GW (G₀W₀@PBE) gives CsInClBr (P4mm, No. 99) a theoretical E$_{g}$^dir of 4.336 eV.